Calculated properties

Q: What does PBE give for CsCl-type AuCs (+1% uniaxial strain along [110])?
A: The energy relative to the unstrained cell is 0.197 meV/atom and the uniaxial stress, positive in tension is 0.149 GPa.

Task: estimate the PW91 result for a nanosheet of GaS (-1.6% uniaxial strain along a shortest lattice vector).
Answer: energy relative to the unstrained cell 1.891 meV/atom and uniaxial stress, positive in tension -1.240 N/m

Q: What does rev-vdW-DF2 give for ordered Sn$_{0.5}$Ge$_{0.5}$O (space group P4/nmm, #129) (+1.5% biaxial strain in the (001) plane)?
A: The energy relative to the unstrained cell is 3.850 meV/atom and the mean in-plane stress, positive in tension is 2.702 GPa.

Q: What does PET-OMAD-S (machine-learned potential) give for orthorhombic PtSi (space group Pnma, #62) (-1.6% uniaxial strain along [001])?
A: The energy relative to the unstrained cell is 2.350 meV/atom and the uniaxial stress, positive in tension is -3.212 GPa.

Q: What does MACE-MPA-0 (machine-learned potential) give for Ta3Sn (space group Pm-3n) (+2.4% biaxial strain in the (001) plane)?
A: The energy relative to the unstrained cell is 20.26 meV/atom and the mean in-plane stress, positive in tension is 7.036 GPa.

Q: What does CHGNet 0.3.0 (machine-learned potential) give for Si$_4$TiV (space group P2/c, #13) (-1% uniaxial strain along [100])?
A: The energy relative to the unstrained cell is 0.247 meV/atom and the uniaxial stress, positive in tension is -0.625 GPa.

Q: What does PBEsol give for Pb$_2$SSe$_2$Sn (space group Immm, #71) (-1.5% uniaxial strain along [100])?
A: The energy relative to the unstrained cell is 1.176 meV/atom and the uniaxial stress, positive in tension is -0.902 GPa.

Q: What does PBEsol give for cubic AlLaO$_3$ (+2% biaxial strain in the (111) plane)?
A: The energy relative to the unstrained cell is 12.06 meV/atom and the mean in-plane stress, positive in tension is 8.688 GPa.